{"formula": "hexagonal gallium(III) nitride", "case": "Ga vacancy, charge 0, spin 3/2, about C3v symmetry, nucleus: Ga with 4 N at 1.91 to 1.97 Å, 1.91 Å from the atom with the most spin, mean of 3 alike", "xc": "HSE06", "remark": "the isotropic part lacks core polarization", "isotropic ⁶⁹Ga hyperfine coupling a [MHz]": -27.3, "axial ⁶⁹Ga hyperfine coupling b (A∥ = a + 2b) [MHz]": 0.37}
{"formula": "AlH(CH₃)₂ + CuI → AlH(CH₃)₂I + Cu reaction with all species adsorbed on Al-terminated θ-CuAl₂(001)", "xc": "harmonic transition-state theory on r²SCAN+rVV10//rev-vdW-DF2", "remark": "the same calculation in rev-vdW-DF2 missed its lab check on barriers; the surface itself rearranges", "log10 of the forward rate constant in s⁻¹ (200 °C, per site at unit coverages)": 5.4, "log10 of the forward rate constant in s⁻¹ (300 °C, per site at unit coverages)": 6.6, "log10 of the forward rate constant in s⁻¹ (400 °C, per site at unit coverages)": 7.3, "log10 of the backward rate constant in s⁻¹ (300 °C, per site at unit coverages)": 9.0}
{"formula": "pristine NiAl (110) facet", "case": "Zn atom (bonded to 2 C, and to 2 Al of the surface) of intact adsorbed ZnMe2, coverage 1.08 per nm²", "xc": "r²SCAN ΔSCF on r²SCAN+rVV10 geometries", "remark": "its lab check passed, but had no case like this; its calibration, in a metal, may not carry over; at best metastable, as a reacted form is lower", "core-level Zn 2p3/2 binding energy (from the Fermi level, calibrated to one measured line) [eV]": 1021.19}
{"formula": "amorphous SiO2 with 4.1 OH per nm²", "case": "acetic acid adsorbed, 1.45 nm² cell", "xc": "optB88-vdW//r²SCAN+rVV10", "remark": "not checked against measurements; one patch of a glass that a learned potential made; the slab has a lower form", "molecular adsorption energy (negative if bound) [eV]": -1.18}
{"formula": "wurtzite-type GaN with beryllium substituted on 25% and tin on 25% of the cation sites", "case": "stress-free, one quasi-random Ga24Be12Sn12N48 cell", "xc": "PBEsol", "remark": "not checked against measurements", "static permittivity perpendicular to c (at fixed strain)": 12.49, "static permittivity along c (at fixed strain)": 13.62}
{"formula": "gas-phase reaction MoO2Br2 + cyclo[OSiH2OSiH2OSiH2] → MoO2(OSiH2OSiH2OSiH2Br)Br", "case": "second reactant: a molecular model of a siloxane ring of three Si; surface modeled: silica", "xc": "transition-state theory with Eckart tunneling on r²SCAN-D4//ωB97X-D3(BJ)", "remark": "not checked against measurements", "log10 of the rate constant in cm³ molecule⁻¹ s⁻¹ (100 °C, high-pressure limit)": -28.1, "log10 of the rate constant in cm³ molecule⁻¹ s⁻¹ (200 °C, high-pressure limit)": -25.4, "log10 of the rate constant in cm³ molecule⁻¹ s⁻¹ (300 °C, high-pressure limit)": -23.5, "log10 of the rate constant in cm³ molecule⁻¹ s⁻¹ (400 °C, high-pressure limit)": -22.2}
{"formula": "third transition state in the aqueous cleavage of the Si-Si bond of SiH(OH)-Si on an edge of a ten-atom cage cut from silicon and capped with H, as on a (100) face (a cluster model of silicon) by HF", "case": "3 further explicit waters, etchant at 1 mol/L, associative path; at this point: 2 H transfers", "xc": "ωB97M-V/SMD//B3LYP-D4", "intrinsic atomic orbital charge on the central Si [e]": 1.30, "intrinsic atomic orbital charge on the leaving Si [e]": -0.21}
{"formula": "bare NiSi(010), in the setting Pnma, whose b is the shortest axis", "case": "Cl atom (bonded to Si, and to Si of the surface) of intact adsorbed SiMeCl3, coverage 0.89 per nm²", "xc": "r²SCAN on r²SCAN+rVV10 geometries", "remark": "the thin slab distorts; the surface is metastable, as it has a lower form; at best metastable, as a reacted form is lower", "Bader charge of Cl (ground state) [e]": -0.75, "Bader charge of Cl (with the core hole, counting its charge) [e]": -0.12, "adsorbate's gain of Bader electrons with the core hole (which overstates the charge transfer)": 0.54}
{"formula": "γ-InSe", "sg": "R3m", "case": "interstitial Ti", "xc": "r²SCAN+rVV10 with HSE06 band edges", "remark": "a lower state may be missing; a further charge may be stable", "highest stable charge [e]": 2, "lowest stable charge [e]": 0.00}
{"formula": "transformation of CH₃C(O)OOH plus Si(OH)(GeH₃)₂(SiH₃) into CH₃COOH plus Si(OH)(GeH₃)₂(OSiH₃) under aqueous conditions", "case": "undissociated molecules at 1 mol/L in pure water, no explicit solvent", "xc": "LC-ωPBE-D3(BJ)/SMD//B3LYP-D4", "remark": "checked against only a few measurements", "Gibbs energy of reaction at 25 °C [kJ/mol]": -512.0}
{"formula": "gas-phase dissociation GaMe2(nPr) → GaMe(nPr) + CH3", "xc": "B2GP-PLYP-D3(BJ)//ωB97X-D3(BJ)", "remark": "not checked against measurements", "bond dissociation energy at 0 K [eV]": 3.18}
{"formula": "amorphous InGaZnO₄ (a-InGaZnO₄)", "case": "Zn atom (bonded to 4 O; to 5 O without the defect; 3.93 Å from the defect) at an O vacancy (charge +2; the missing O was bonded to 2 In and 1 Zn; nearest metals In at 2.0 Å, In at 2.1 Å, Zn at 2.8 Å, Zn at 3.5 Å and Ga at 3.6 Å)", "xc": "r2SCAN", "remark": "such values missed their lab check; a learned potential made the glass; includes a lasting rearrangement of the glass", "quadrupole coupling C_Q of ⁶⁷Zn [MHz]": -33.8, "field-gradient asymmetry η": 0.87}
{"formula": "dissociation of an isolated IrClBr₂ molecule into IrBr₂ and Cl⁻ upon capture of a free electron", "xc": "ωB97M-V//ωB97X-D3(BJ)", "remark": "not checked against measurements", "thermochemical threshold energy at 0 K [eV]": -1.17}
{"formula": "CH adlayer on the Ru(101̄5) surface", "case": "1.35 nm² cell", "xc": "optB88-vdW//rev-vdW-DF2", "mean formation energy per adsorbate (0.7 per nm², against CH4(g) and H2(g)) [eV]": 0.51, "mean formation energy per adsorbate (3.0 per nm², against CH4(g) and H2(g)) [eV]": 0.46, "mean formation energy per adsorbate (5.9 per nm², against CH4(g) and H2(g)) [eV]": 0.63, "mean formation energy per adsorbate (8.9 per nm², against CH4(g) and H2(g)) [eV]": 0.73, "mean formation energy per adsorbate (11.8 per nm², against CH4(g) and H2(g)) [eV]": 0.79, "mean formation energy per adsorbate (12.6 per nm², against CH4(g) and H2(g)) [eV]": 0.90}
{"formula": "[Ti(C₅H₇NO₄)(OH)₂(H₂O)] in water", "case": "distorted octahedral, singlet, ligand bound by 1 amine N and 2 carboxyl O; ligand, in any protonation state: L-glutamate", "xc": "ωB97M-V/SMD//B3LYP-D4 with no outer waters", "HOMO energy [eV]": -10.345, "LUMO energy (may be a diffuse state) [eV]": 0.276, "continuum solvation energy [kJ/mol]": -154.7, "dipole moment [D]": 12.13}
{"formula": "free-standing (110) slab of tetragonal (P42/nmc) Hf₀.₅Zr₀.₅O₂ with 6 cation layers", "case": "indexed on a 3.6 × 3.6 × 5.2 Å cell, Hf and Zr in alternate planes, at -3% biaxial strain, bare", "xc": "HSE06 on r²SCAN+rVV10 geometries", "remark": "this method missed its lab check; it may have no barrier to the lower form; only metastable; the k-mesh can miss a band edge", "ionisation energy (from the bulk band edge, mean of both faces) [eV]": 9.04}
{"formula": "N in place of one Ti atom 4.2 Å below the TiN(100) surface", "case": "N relaxes off the site", "xc": "rev-vdW-DF2", "remark": "this method missed its lab check on pure metals; run without spin, though it may be magnetic", "substitution energy (N taken from gaseous NH3 minus 3/2 H2, Ti returned to solid Ti) [eV]": 7.72}
{"formula": "tungsten disilicide (WSi₂)", "sg": "I4/mmm, No. 139", "case": "B hopping between interstitial positions, in the fastest direction, along [001], under 1 bar each of B2H6 and H2, as if the solution stayed dilute and no compound formed", "xc": "PBEsol + harmonic transition-state theory on rescaled r²SCAN geometries and vibrations", "remark": "not checked against measurements", "log10 of the permeability in atoms/(m s) (100 °C)": -31.6, "log10 of the permeability in atoms/(m s) (400 °C)": -5.1, "log10 of the permeability in atoms/(m s) (800 °C)": 7.2}
{"formula": "NH₂(ads) on Ir(211)", "xc": "rev-vdW-DF2", "remark": "this method missed its lab check", "formation energy (against NH3(g) and H2(g)) [eV]": -1.30}
{"formula": "ruthenium aluminide (RuAl)", "sg": "Pm3̄m, No. 221", "case": "in tension along [111], other stresses relaxed", "xc": "r2SCAN", "remark": "run without spin, though a magnetic state lies lower at the highest stress; past the first instability in r2SCAN", "transverse strain (perpendicular to the load and to [1-10], at 30% tensile strain) [%]": -7.2}
{"formula": "gaseous RuF2", "case": "name: ruthenium difluoride", "xc": "binary-encounter-Bethe (BEB) theory on Hartree-Fock orbitals with an ωB97M-V threshold", "remark": "not checked against measurements; Hartree-Fock's electronic state may differ from DFT's", "total electron-impact ionization cross section at 100 eV [Å²]": 6.27, "total electron-impact ionization cross section at 200 eV [Å²]": 5.69, "total electron-impact ionization cross section at 500 eV [Å²]": 3.74, "total electron-impact ionization cross section at 1000 eV [Å²]": 2.38}
{"formula": "nitrogen vacancy near the Si₃N₄/Si(001) interface", "case": "2.3 Å into the amorphous Si3N4 from interface 2, at a site bonded to 3 Si, Fermi level at the VBM of Si, against N2 molecules", "xc": "HSE06", "remark": "one site in one model; includes a wider rearrangement of the stack; not checked against measurements", "formation energy (charge +1) [eV]": 2.80}
{"formula": "the gas-phase dissociative ionization e⁻ + GaMe2Et → GaMeEt⁺ + CH3 + 2 e⁻", "xc": "r²SCAN-D4//ωB97X-D3(BJ)", "remark": "not checked against measurements", "thermochemical threshold energy at 0 K [eV]": 8.89}
{"formula": "amorphous Ga₂O₃ (a-Ga₂O₃)", "case": "Ga atom (neighbours O at 1.86, 1.86, 1.97 and 2.01 Å; nearest metal Ga at 2.66 Å; 1.8 Å from the defect) at an O vacancy holding one H (charge 0; as H on metal; the missing O was bonded to 3 Ga; nearest metals Ga at 1.2 Å, Ga at 1.8 Å, Ga at 2.5 Å, Ga at 3.1 Å and Ga at 3.2 Å)", "xc": "r2SCAN", "remark": "a learned potential made the glass; this form is never the stable one in HSE06", "net s spin on the atom (in its PAW sphere) [electrons]": 0.021, "net p spin on the atom (in its PAW sphere) [electrons]": 0.030, "net d spin on the atom (in its PAW sphere) [electrons]": 0.020}